{"compound": "gaseous RuHCl3", "system": "name: trichlorohydridoruthenium", "method": "binary-encounter-Bethe (BEB) theory on Hartree-Fock orbitals with an ωB97M-V threshold", "remark": "not checked against measurements; Hartree-Fock's electronic state may differ from DFT's; a ground state's spin is unsure", "total electron-impact ionization cross section at 10 eV [Å²]": 0.0658, "total electron-impact ionization cross section at 12 eV [Å²]": 0.549, "total electron-impact ionization cross section at 15 eV [Å²]": 1.74, "total electron-impact ionization cross section at 20 eV [Å²]": 5.06, "total electron-impact ionization cross section at 30 eV [Å²]": 9.56, "total electron-impact ionization cross section at 50 eV [Å²]": 13.3}
{"compound": "gaseous PO(OH)2", "system": "name: dihydroxooxophosphorus", "method": "binary-encounter-Bethe (BEB) theory on Hartree-Fock orbitals with an ωB97M-V threshold", "remark": "not checked against measurements", "total electron-impact ionization cross section at 10 eV [Å²]": 0.0320, "total electron-impact ionization cross section at 12 eV [Å²]": 0.156, "total electron-impact ionization cross section at 15 eV [Å²]": 0.478, "total electron-impact ionization cross section at 20 eV [Å²]": 1.58, "total electron-impact ionization cross section at 30 eV [Å²]": 3.84, "total electron-impact ionization cross section at 50 eV [Å²]": 6.11}
{"compound": "gaseous RhOI", "system": "name: iodooxorhodium", "method": "binary-encounter-Bethe (BEB) theory on Hartree-Fock orbitals with an ωB97M-V threshold", "remark": "not checked against measurements; its ionization threshold is unsure; Hartree-Fock's electronic state may differ from DFT's", "total electron-impact ionization cross section at 10 eV [Å²]": 0.231, "total electron-impact ionization cross section at 12 eV [Å²]": 1.23, "total electron-impact ionization cross section at 15 eV [Å²]": 2.86, "total electron-impact ionization cross section at 20 eV [Å²]": 5.37, "total electron-impact ionization cross section at 30 eV [Å²]": 8.52, "total electron-impact ionization cross section at 50 eV [Å²]": 10.8}
{"compound": "gaseous Nb(NtBu)(OH)3", "system": "name: (tert-butylimido)trihydroxoniobium", "method": "binary-encounter-Bethe (BEB) theory on Hartree-Fock orbitals with an ωB97M-V threshold", "remark": "not checked against measurements; Hartree-Fock's electronic state may differ from DFT's", "total electron-impact ionization cross section at 10 eV [Å²]": 0.198, "total electron-impact ionization cross section at 12 eV [Å²]": 0.743, "total electron-impact ionization cross section at 15 eV [Å²]": 2.10, "total electron-impact ionization cross section at 20 eV [Å²]": 6.43, "total electron-impact ionization cross section at 30 eV [Å²]": 13.3, "total electron-impact ionization cross section at 50 eV [Å²]": 19.4}